Relaxed structures from a DFT study of interstitial N at the metastable form of the coincidence interface of tetragonal MoSi2(110) with O-terminated α-quartz SiO2(0001)

They can include metastable forms and reference structures, such as a clean host or a free molecule. Learned potentials proposed many of the starting structures, and made any amorphous part.

A slab (Mo47NO84Si129, net moment 3.6 μB), relaxed in r2SCAN with the first 48 atoms held:
261
Lattice="13.5521 0 0 6.7438 11.755 0 0 0 35.91" pbc="T T F"
Si 11.629 4.915 14.984
Si 16.412 6.561 15.229
Si 6.897 3.696 15.343
Si 12.889 10.057 15.307
Si 10.749 0.169 15.443
Si 2.037 1.526 15.464
O 11.441 3.391 15.498
Si 7.869 8.209 15.552
O 16.243 5.187 16.089
O 13.506 8.804 16.125
O 2.252 0.127 16.235
O 16.265 7.817 16.206
O 7.321 2.45 16.288
O 6.627 4.956 16.338
O 11.479 5.898 16.261
O 17.121 10.687 16.451
O 12.354 11.065 16.483
O 11.217 1.247 16.599
O 8.364 7.029 16.608
O 7.086 9.258 16.568
O 1.825 2.641 16.655
Si 11.406 2.902 17.094
Si 16.162 5.183 17.779
Si 13.852 8.949 17.808
Si 11.579 5.293 17.901
Si 15.999 10.393 17.863
Si 7.041 2.45 17.971
Si 7.023 5.032 18.02
Si 9.335 6.453 18.048
Si 6.999 10.368 17.986
Si 11.564 10.442 18.001
Si 2.583 2.683 18.193
Mo 13.804 3.891 18.23
Mo 16.165 7.792 18.203
Mo 9.335 11.605 18.162
Mo 18.325 11.553 18.248
Mo 4.813 3.811 18.348
Mo 9.316 3.824 18.268
Si 13.864 6.447 18.31
Mo 7.016 7.773 18.266
Mo 11.55 7.816 18.341
Mo 13.792 11.643 18.301
Si 9.194 1.23 18.445
Si 4.851 1.255 18.372
Si 4.839 6.353 18.38
Si 9.421 9.106 18.389
Si 18.327 9.046 18.489
Si 13.203 1.589 18.633
O 3.88 2.502 6.499
O 10.236 9.239 6.722
O 4.844 1.266 6.785
O 8.737 5.081 6.782
O 5.329 7.555 6.795
O 12.91 1.065 6.858
O 15.032 11.205 6.993
O 15.057 5.23 7.103
O 7.735 10.996 7.832
Si 4.482 2.303 7.989
O 8.231 6.04 7.979
O 17.543 9.392 7.97
Si 13.52 0.511 8.24
Si 9.96 9.832 8.201
O 15.642 4.262 8.251
Si 9.052 4.678 8.316
Si 5.044 8.122 8.28
O 9.097 11.272 8.27
O 16.186 9.05 8.381
Si 15.354 10.523 8.403
O 5.634 3.256 8.569
Si 14.589 5.442 8.641
O 10.537 4.721 8.89
O 6.377 8.696 8.984
O 9.104 8.715 9.005
O 11.325 10.264 8.961
O 12.277 0.007 9.148
O 14.402 1.548 9.117
O 8.248 3.498 9.056
O 13.101 5.117 9.102
O 3.6 1.773 9.21
O 14.002 10.099 9.202
O 4.311 7.108 9.307
O 16.296 11.525 9.265
O 15.155 6.666 9.515
Si 6.76 3.431 9.706
Si 7.731 8.614 9.85
Si 11.732 4.973 9.938
Si 2.19 1.686 9.991
Si 12.584 10.152 9.962
Si 17.695 11.651 10.051
Si 16.591 6.887 10.26
O 6.505 4.808 10.511
O 7.721 7.204 10.64
O 6.719 2.171 10.707
O 2.066 3.1 10.77
O 11.42 6.328 10.763
O 12.42 8.805 10.84
O 10.794 1.249 10.924
O 11.86 3.714 10.942
O 7.771 9.834 10.923
O 3.319 5.497 11.05
O 17.889 10.366 11.033
O 12.563 11.432 10.962
O 2.282 0.479 11.074
O 16.436 8.123 11.303
Si 7.166 5.937 11.452
Si 6.375 0.978 11.726
Si 11.922 7.546 11.7
Si 11.227 2.506 11.811
Si 2.563 4.262 11.754
Si 8.367 10.994 11.862
Si 17.18 9.345 12.06
O 8.472 5.298 12.174
O 14.734 4.815 12.391
O 7.762 0.604 12.496
O 6.014 6.389 12.493
O 9.907 3.071 12.574
O 13.176 7.022 12.58
O 10.684 8.015 12.655
O 7.104 11.533 12.725
O 5.236 1.489 12.77
O 3.619 3.657 12.812
O 9.53 10.407 12.838
O 12.353 1.989 12.863
O 16.08 10.186 12.913
O 18.323 8.711 13.034
Si 9.235 4.379 13.247
Si 14.056 5.914 13.349
Si 5.429 7.358 13.639
Si 15.216 11.385 13.56
Si 13.136 0.826 13.657
Si 4.445 2.578 13.665
Si 10.252 9.216 13.651
O 10.439 5.234 13.93
O 15.244 6.667 14.124
O 13.087 5.095 14.349
O 8.138 3.957 14.356
O 11.607 9.699 14.395
O 9.471 0.506 14.526
O 4.319 6.571 14.508
O 14.038 10.762 14.459
O 18.806 11.709 14.535
O 14.227 1.551 14.611
O 3.371 1.828 14.618
O 5.53 3.379 14.559
O 6.721 7.722 14.56
O 9.173 8.722 14.779
Mo 1.442 1.857 20.425
Si 8.22 3.176 20.435
Si 12.688 3.277 20.449
Si 10.449 4.474 20.38
Si 14.955 4.5 20.423
Si 14.996 7.117 20.444
Si 12.706 8.431 20.436
Si 8.194 11.012 20.42
Si 12.713 10.995 20.432
Si 17.194 11.01 20.418
Si 3.674 0.54 20.473
Si 8.176 0.527 20.535
Mo 10.476 1.847 20.517
Mo 5.932 1.861 20.544
Si 3.691 3.199 20.495
Si 5.946 4.451 20.458
Mo 3.681 5.803 20.536
Mo 8.198 5.799 20.469
Mo 12.716 5.815 20.489
Si 5.954 7.088 20.502
Si 10.464 7.105 20.464
Si 8.157 8.385 20.461
Si 17.177 8.394 20.547
Mo 5.942 9.701 20.541
Mo 14.969 9.702 20.533
Si 12.714 0.451 20.6
Mo 10.43 9.722 20.552
Si 4.829 1.219 22.723
Si 9.361 1.224 22.721
Si 13.86 1.233 22.748
Si 2.538 2.521 22.747
Mo 9.339 3.824 22.746
Mo 13.845 3.826 22.718
Si 7.083 5.137 22.717
Si 11.589 5.143 22.732
Si 16.101 5.137 22.747
Si 4.794 6.429 22.733
Si 9.306 6.424 22.694
Si 13.826 6.448 22.712
Mo 11.581 7.75 22.739
Si 9.317 9.056 22.727
Si 13.845 9.064 22.72
Si 18.363 9.054 22.748
Si 16.074 10.35 22.73
Si 7.076 2.519 22.757
Si 11.586 2.523 22.769
Mo 4.811 3.825 22.758
Mo 7.059 7.74 22.765
Mo 16.097 7.738 22.771
Si 7.054 10.346 22.767
Si 11.581 10.361 22.756
Mo 9.291 11.681 22.75
Mo 13.828 11.672 22.777
Mo 18.343 11.665 22.767
Si 10.456 7.109 24.922
Si 3.671 0.54 24.976
Si 8.209 0.584 25.033
Mo 1.425 1.885 24.985
Mo 5.943 1.875 25.015
Si 3.687 3.17 25.048
Si 8.226 3.197 25.005
Si 5.914 4.455 24.997
Si 10.471 4.475 25.038
Si 14.957 4.483 24.983
Mo 3.674 5.776 25.002
Mo 8.196 5.788 25
Mo 12.712 5.805 24.985
Si 5.944 7.083 25.033
Si 14.97 7.13 25.022
Si 8.168 8.382 25.028
Si 12.73 8.425 25.037
Si 17.229 8.405 24.99
Mo 5.924 9.693 25.003
Mo 10.431 9.697 24.967
Mo 14.959 9.715 24.987
Si 8.163 11.011 25.015
Si 17.203 11 24.993
Si 12.721 0.559 25.052
Mo 10.487 1.879 25.05
Si 12.702 3.175 25.077
Si 12.711 11.004 25.056
Mo 9.262 11.601 27.139
Si 4.748 1.102 27.232
Si 7.118 2.554 27.227
Mo 9.353 3.888 27.238
Mo 13.882 3.863 27.188
Si 7.015 5.042 27.181
Si 9.403 6.479 27.178
Mo 11.577 7.778 27.186
Mo 16.125 7.799 27.184
Si 9.344 9.054 27.233
Si 16.051 10.396 27.236
Mo 18.32 11.617 27.197
Mo 13.801 11.708 27.237
Si 9.382 1.283 27.333
Si 2.54 2.315 27.252
Mo 4.788 3.765 27.278
Si 11.642 5.16 27.306
Si 16.147 5.31 27.273
Si 4.776 6.432 27.267
Si 13.89 6.444 27.287
Mo 7.087 7.644 27.265
Si 18.384 9.027 27.258
Si 7.055 10.229 27.327
Si 11.495 10.347 27.283
Si 13.897 1.171 27.451
Mo 11.678 2.546 27.637
Mo 13.797 9.134 27.601
N 12.589 1.09 28.759
Si 2.507 3.791 28.975
Si 8.137 5.876 29.038
Si 5.874 1.918 29.09
Si 12.744 7.302 29.324
Si 14.975 7.77 29.39
Si 19.361 11.263 29.508

A slab (Mo47NO84Si129, net moment 3.6 μB), relaxed in r2SCAN with the first 48 atoms held:
261
Lattice="13.5521 0 0 6.7438 11.755 0 0 0 35.91" pbc="T T F"
Si 11.629 4.915 14.984
Si 16.412 6.561 15.229
Si 6.897 3.696 15.343
Si 12.889 10.057 15.307
Si 10.749 0.169 15.443
Si 2.037 1.526 15.464
O 11.441 3.391 15.498
Si 7.869 8.209 15.552
O 16.243 5.187 16.089
O 13.506 8.804 16.125
O 2.252 0.127 16.235
O 16.265 7.817 16.206
O 7.321 2.45 16.288
O 6.627 4.956 16.338
O 11.479 5.898 16.261
O 17.121 10.687 16.451
O 12.354 11.065 16.483
O 11.217 1.247 16.599
O 8.364 7.029 16.608
O 7.086 9.258 16.568
O 1.825 2.641 16.655
Si 11.406 2.902 17.094
Si 16.162 5.183 17.779
Si 13.852 8.949 17.808
Si 11.579 5.293 17.901
Si 15.999 10.393 17.863
Si 7.041 2.45 17.971
Si 7.023 5.032 18.02
Si 9.335 6.453 18.048
Si 6.999 10.368 17.986
Si 11.564 10.442 18.001
Si 2.583 2.683 18.193
Mo 13.804 3.891 18.23
Mo 16.165 7.792 18.203
Mo 9.335 11.605 18.162
Mo 18.325 11.553 18.248
Mo 4.813 3.811 18.348
Mo 9.316 3.824 18.268
Si 13.864 6.447 18.31
Mo 7.016 7.773 18.266
Mo 11.55 7.816 18.341
Mo 13.792 11.643 18.301
Si 9.194 1.23 18.445
Si 4.851 1.255 18.372
Si 4.839 6.353 18.38
Si 9.421 9.106 18.389
Si 18.327 9.046 18.489
Si 13.203 1.589 18.633
O 3.878 2.507 6.5
O 10.237 9.239 6.722
O 4.843 1.272 6.782
O 8.737 5.083 6.783
O 5.33 7.554 6.795
O 12.908 1.067 6.86
O 15.03 11.205 6.994
O 15.058 5.229 7.104
O 7.735 10.998 7.83
Si 4.481 2.305 7.988
O 8.232 6.042 7.981
O 17.542 9.391 7.968
Si 13.52 0.512 8.24
Si 9.96 9.832 8.201
O 15.642 4.261 8.253
Si 9.052 4.679 8.317
Si 5.044 8.123 8.28
O 9.098 11.273 8.269
O 16.185 9.05 8.382
Si 15.354 10.523 8.403
O 5.632 3.258 8.569
Si 14.589 5.442 8.642
O 10.537 4.72 8.891
O 6.376 8.697 8.984
O 9.104 8.716 9.005
O 11.325 10.264 8.962
O 12.277 0.007 9.148
O 14.402 1.548 9.117
O 8.247 3.499 9.056
O 13.101 5.118 9.101
O 3.6 1.773 9.21
O 14.003 10.1 9.203
O 4.311 7.109 9.307
O 16.296 11.526 9.265
O 15.155 6.666 9.516
Si 6.76 3.431 9.706
Si 7.73 8.614 9.849
Si 11.732 4.974 9.938
Si 2.191 1.686 9.991
Si 12.584 10.152 9.962
Si 17.696 11.651 10.051
Si 16.591 6.888 10.26
O 6.504 4.807 10.512
O 7.721 7.204 10.639
O 6.719 2.17 10.705
O 2.067 3.099 10.771
O 11.419 6.329 10.763
O 12.42 8.805 10.84
O 10.794 1.25 10.924
O 11.862 3.714 10.943
O 7.771 9.833 10.924
O 17.889 10.367 11.034
O 12.562 11.431 10.964
O 2.283 0.478 11.073
O 3.319 5.498 11.05
O 16.437 8.123 11.303
Si 7.166 5.938 11.452
Si 6.375 0.978 11.726
Si 11.921 7.546 11.7
Si 11.227 2.506 11.811
Si 2.563 4.262 11.754
Si 8.367 10.994 11.862
Si 17.18 9.345 12.06
O 8.472 5.299 12.174
O 14.733 4.815 12.39
O 7.762 0.605 12.496
O 6.014 6.391 12.493
O 9.907 3.073 12.573
O 13.176 7.021 12.58
O 10.684 8.016 12.655
O 7.104 11.534 12.724
O 5.236 1.491 12.769
O 3.619 3.659 12.813
O 9.529 10.408 12.839
O 12.353 1.989 12.864
O 16.08 10.187 12.913
O 18.322 8.712 13.035
Si 9.235 4.38 13.247
Si 14.056 5.914 13.349
Si 5.428 7.359 13.64
Si 15.215 11.386 13.561
Si 13.136 0.826 13.657
Si 4.445 2.579 13.665
Si 10.252 9.216 13.651
O 10.439 5.234 13.931
O 15.244 6.667 14.124
O 13.086 5.095 14.349
O 8.138 3.956 14.356
O 11.607 9.699 14.395
O 9.471 0.506 14.526
O 4.319 6.571 14.508
O 14.038 10.762 14.459
O 18.806 11.709 14.536
O 14.227 1.551 14.611
O 3.371 1.828 14.618
O 5.53 3.379 14.559
O 6.721 7.722 14.56
O 9.173 8.721 14.779
Mo 1.442 1.855 20.425
Si 8.217 3.175 20.43
Si 10.45 4.474 20.374
Si 14.954 4.502 20.42
Si 14.997 7.12 20.445
Si 12.709 8.433 20.436
Si 8.195 11.011 20.42
Si 12.713 10.995 20.432
Si 17.192 11.008 20.419
Si 3.674 0.537 20.476
Si 8.173 0.524 20.539
Mo 10.477 1.845 20.518
Mo 5.931 1.86 20.544
Si 3.692 3.199 20.491
Si 12.691 3.277 20.45
Si 5.944 4.452 20.454
Mo 3.679 5.804 20.536
Mo 8.197 5.801 20.465
Mo 12.717 5.816 20.488
Si 5.954 7.09 20.499
Si 10.465 7.108 20.462
Si 8.159 8.387 20.461
Si 17.176 8.396 20.546
Mo 5.941 9.705 20.543
Mo 14.97 9.704 20.543
Si 12.712 0.452 20.602
Mo 10.431 9.723 20.556
Si 4.829 1.216 22.728
Si 9.359 1.225 22.714
Si 13.864 1.232 22.748
Si 2.538 2.522 22.72
Si 7.074 2.518 22.747
Mo 9.338 3.823 22.734
Mo 13.845 3.82 22.723
Si 7.08 5.139 22.706
Si 11.587 5.144 22.712
Si 16.099 5.14 22.746
Si 4.791 6.432 22.729
Si 9.305 6.429 22.683
Si 13.824 6.453 22.712
Mo 11.582 7.756 22.736
Si 9.326 9.061 22.742
Si 13.843 9.071 22.728
Si 18.36 9.057 22.745
Si 11.583 2.525 22.765
Mo 4.809 3.826 22.754
Mo 7.056 7.745 22.76
Mo 16.096 7.743 22.774
Si 7.059 10.347 22.766
Si 11.582 10.361 22.773
Si 16.073 10.353 22.752
Mo 9.293 11.685 22.76
Mo 13.825 11.673 22.787
Mo 18.342 11.667 22.778
Si 10.45 7.104 24.9
Si 3.671 0.533 24.99
Si 12.701 0.543 25.038
Si 8.212 0.578 25.017
Mo 1.425 1.874 24.999
Mo 5.943 1.881 25.017
Si 3.683 3.178 25.026
Si 8.221 3.203 24.983
Si 5.919 4.465 24.986
Si 10.455 4.5 25.01
Si 14.962 4.494 25.001
Mo 3.671 5.783 24.995
Mo 8.191 5.79 24.973
Mo 12.704 5.801 24.962
Si 5.942 7.08 25.021
Si 14.976 7.149 25.003
Si 8.181 8.375 25.008
Si 12.73 8.443 25.046
Si 17.223 8.408 24.997
Mo 5.928 9.694 24.998
Mo 10.428 9.708 24.994
Mo 14.957 9.723 25.025
Si 8.178 11.001 25.036
Mo 10.474 1.883 25.056
Si 12.701 3.201 25.072
Si 12.708 11.019 25.115
Si 17.213 11.009 25.053
Mo 11.583 7.744 27.113
Si 4.726 1.156 27.193
Si 13.783 1.402 27.162
Si 2.559 2.355 27.244
Si 7.12 2.58 27.2
Mo 4.791 3.772 27.248
Mo 9.351 3.874 27.196
Mo 13.876 3.913 27.205
Si 7.014 5.058 27.182
Si 9.417 6.452 27.164
Si 13.912 6.462 27.155
Mo 7.087 7.623 27.225
Mo 16.156 7.785 27.226
Si 7.043 10.118 27.245
Si 16.017 10.383 27.23
Mo 9.229 11.602 27.232
Mo 7.039 0.039 27.306
Si 11.647 5.173 27.341
Si 16.145 5.3 27.278
Si 4.784 6.419 27.259
Si 9.337 8.988 27.256
Si 18.405 8.986 27.252
Mo 18.351 11.666 27.25
Si 9.348 1.24 27.418
Mo 11.529 2.561 27.511
Si 11.355 10.283 27.631
Mo 13.741 9.035 27.846
N 12.834 10.55 28.597
Si 7.068 11.703 28.931
Si 2.476 3.796 28.998
Si 8.156 5.871 29.031
Si 5.795 2.06 29.073
Si 12.67 6.842 29.237
Si 14.934 7.44 29.366

A slab (Mo47NO84Si129, net moment 3.6 μB), relaxed in r2SCAN with the first 48 atoms held:
261
Lattice="13.5521 0 0 6.7438 11.755 0 0 0 35.91" pbc="T T F"
Si 11.629 4.915 14.984
Si 16.412 6.561 15.229
Si 6.897 3.696 15.343
Si 12.889 10.057 15.307
Si 10.749 0.169 15.443
Si 2.037 1.526 15.464
O 11.441 3.391 15.498
Si 7.869 8.209 15.552
O 16.243 5.187 16.089
O 13.506 8.804 16.125
O 2.252 0.127 16.235
O 16.265 7.817 16.206
O 7.321 2.45 16.288
O 6.627 4.956 16.338
O 11.479 5.898 16.261
O 17.121 10.687 16.451
O 12.354 11.065 16.483
O 11.217 1.247 16.599
O 8.364 7.029 16.608
O 7.086 9.258 16.568
O 1.825 2.641 16.655
Si 11.406 2.902 17.094
Si 16.162 5.183 17.779
Si 13.852 8.949 17.808
Si 11.579 5.293 17.901
Si 15.999 10.393 17.863
Si 7.041 2.45 17.971
Si 7.023 5.032 18.02
Si 9.335 6.453 18.048
Si 6.999 10.368 17.986
Si 11.564 10.442 18.001
Si 2.583 2.683 18.193
Mo 13.804 3.891 18.23
Mo 16.165 7.792 18.203
Mo 9.335 11.605 18.162
Mo 18.325 11.553 18.248
Mo 4.813 3.811 18.348
Mo 9.316 3.824 18.268
Si 13.864 6.447 18.31
Mo 7.016 7.773 18.266
Mo 11.55 7.816 18.341
Mo 13.792 11.643 18.301
Si 9.194 1.23 18.445
Si 4.851 1.255 18.372
Si 4.839 6.353 18.38
Si 9.421 9.106 18.389
Si 18.327 9.046 18.489
Si 13.203 1.589 18.633
O 3.882 2.498 6.499
O 10.235 9.239 6.722
O 4.847 1.263 6.787
O 8.736 5.084 6.783
O 5.329 7.555 6.795
O 12.909 1.065 6.859
O 15.032 11.205 6.993
O 15.057 5.229 7.103
O 7.735 10.997 7.832
Si 4.483 2.301 7.989
O 8.231 6.042 7.982
O 17.543 9.391 7.97
Si 13.52 0.511 8.24
Si 9.96 9.832 8.201
O 15.642 4.261 8.251
Si 9.052 4.679 8.317
Si 5.045 8.122 8.28
O 9.098 11.272 8.27
O 16.186 9.05 8.381
Si 15.354 10.523 8.403
O 5.634 3.256 8.569
Si 14.589 5.441 8.641
O 10.537 4.721 8.89
O 6.377 8.696 8.984
O 9.105 8.715 9.006
O 11.325 10.264 8.961
O 12.277 0.007 9.149
O 14.402 1.548 9.117
O 8.248 3.499 9.056
O 13.101 5.117 9.102
O 3.601 1.773 9.211
O 14.003 10.099 9.203
O 4.312 7.109 9.308
O 16.296 11.525 9.265
O 15.155 6.666 9.515
Si 6.76 3.431 9.706
Si 7.731 8.614 9.85
Si 11.732 4.974 9.938
Si 2.19 1.686 9.991
Si 12.585 10.152 9.962
Si 17.696 11.651 10.051
Si 16.591 6.887 10.26
O 6.505 4.808 10.511
O 7.721 7.204 10.64
O 6.719 2.17 10.706
O 2.066 3.1 10.771
O 11.419 6.328 10.763
O 12.42 8.805 10.84
O 10.794 1.249 10.925
O 11.86 3.713 10.942
O 7.771 9.834 10.924
O 17.889 10.365 11.033
O 12.563 11.431 10.963
O 2.282 0.479 11.074
O 3.32 5.497 11.05
O 16.436 8.123 11.303
Si 7.166 5.937 11.452
Si 6.375 0.978 11.726
Si 11.921 7.546 11.7
Si 11.227 2.506 11.811
Si 2.563 4.262 11.754
Si 8.367 10.994 11.862
Si 17.18 9.345 12.06
O 8.472 5.298 12.174
O 14.733 4.815 12.391
O 7.762 0.605 12.496
O 6.014 6.39 12.493
O 9.907 3.072 12.574
O 13.176 7.022 12.58
O 10.683 8.016 12.655
O 7.104 11.533 12.725
O 5.236 1.49 12.769
O 3.618 3.657 12.812
O 9.53 10.408 12.839
O 12.353 1.989 12.863
O 16.08 10.187 12.913
O 18.322 8.711 13.034
Si 9.235 4.38 13.247
Si 14.056 5.914 13.349
Si 5.429 7.358 13.64
Si 15.216 11.385 13.56
Si 13.136 0.826 13.657
Si 4.445 2.579 13.665
Si 10.252 9.216 13.651
O 10.439 5.234 13.93
O 15.244 6.667 14.124
O 13.087 5.095 14.349
O 8.138 3.957 14.356
O 11.607 9.698 14.395
O 9.471 0.506 14.526
O 4.319 6.571 14.508
O 14.038 10.762 14.459
O 18.806 11.71 14.536
O 14.227 1.552 14.611
O 3.371 1.828 14.618
O 5.531 3.379 14.558
O 6.721 7.722 14.56
O 9.173 8.721 14.779
Mo 1.441 1.856 20.423
Si 8.219 3.175 20.429
Si 12.689 3.278 20.448
Si 10.45 4.475 20.375
Si 14.954 4.502 20.418
Si 14.997 7.12 20.446
Si 12.708 8.432 20.437
Si 8.194 11.011 20.421
Si 12.713 10.994 20.43
Si 17.193 11.008 20.42
Si 3.672 0.536 20.473
Si 8.177 0.524 20.535
Mo 10.477 1.844 20.518
Mo 5.933 1.859 20.544
Si 3.691 3.2 20.489
Si 5.946 4.453 20.451
Mo 3.68 5.805 20.537
Mo 8.198 5.8 20.468
Mo 12.717 5.816 20.491
Si 5.954 7.09 20.501
Si 10.465 7.107 20.463
Si 8.157 8.386 20.46
Mo 5.941 9.704 20.547
Mo 14.97 9.705 20.546
Si 12.712 0.45 20.602
Si 17.177 8.396 20.55
Mo 10.43 9.722 20.552
Si 4.827 1.216 22.72
Si 9.361 1.222 22.717
Si 13.863 1.23 22.747
Si 2.537 2.517 22.717
Si 7.078 2.522 22.742
Mo 9.337 3.822 22.736
Mo 13.845 3.82 22.721
Si 7.08 5.139 22.707
Si 11.586 5.148 22.72
Si 16.098 5.143 22.74
Si 4.792 6.434 22.731
Si 9.303 6.427 22.69
Si 13.821 6.454 22.713
Mo 11.579 7.757 22.739
Si 9.319 9.058 22.723
Si 13.848 9.066 22.73
Si 11.582 2.523 22.76
Mo 4.809 3.824 22.751
Mo 7.057 7.743 22.766
Mo 16.095 7.745 22.779
Si 18.363 9.057 22.756
Si 7.059 10.346 22.78
Si 11.581 10.358 22.76
Si 16.08 10.351 22.755
Mo 9.291 11.681 22.756
Mo 13.828 11.672 22.784
Mo 18.345 11.666 22.782
Si 10.449 7.103 24.91
Si 3.669 0.529 24.982
Si 12.711 0.548 25.042
Si 8.214 0.574 25.038
Mo 1.429 1.867 24.999
Mo 5.945 1.868 25
Si 3.682 3.183 24.993
Si 8.22 3.19 24.988
Si 5.915 4.474 24.984
Si 10.453 4.491 25.016
Si 14.949 4.505 24.976
Mo 3.665 5.788 24.99
Mo 8.19 5.784 24.985
Mo 12.7 5.802 24.972
Si 5.94 7.08 25.035
Si 14.977 7.14 25.023
Si 8.182 8.371 25.024
Si 17.23 8.407 25.017
Mo 5.937 9.693 25.017
Mo 10.432 9.706 24.985
Mo 14.968 9.722 25.022
Si 12.732 11.011 25.048
Mo 10.483 1.88 25.057
Si 12.702 3.195 25.053
Si 12.744 8.422 25.053
Si 8.184 11.002 25.055
Si 17.219 11.002 25.063
Si 4.745 1.273 27.147
Si 13.827 1.367 27.194
Si 2.583 2.352 27.229
Si 7.105 2.536 27.205
Mo 4.783 3.788 27.167
Mo 9.35 3.856 27.197
Mo 13.885 3.901 27.166
Si 7.005 5.025 27.207
Si 16.109 5.348 27.241
Si 9.42 6.444 27.176
Mo 7.099 7.625 27.235
Mo 11.598 7.731 27.155
Mo 16.119 7.785 27.23
Si 11.566 10.231 27.192
Mo 18.37 11.67 27.242
Si 11.642 5.144 27.314
Si 4.785 6.408 27.301
Si 13.885 6.472 27.267
Si 9.362 8.991 27.277
Si 18.397 8.995 27.291
Si 7.077 10.129 27.275
Si 16.038 10.413 27.294
Mo 9.295 11.633 27.268
Mo 13.791 11.697 27.271
Si 9.37 1.224 27.421
Mo 11.56 2.558 27.496
Mo 13.836 9.076 27.804
N 2.485 3.847 28.08
Si 8.158 5.864 29.035
Si 6.99 11.682 29.002
Si 11.523 11.672 29.11
Si 5.84 2.031 29.165
Si 12.711 7.118 29.336
Si 14.955 7.597 29.482
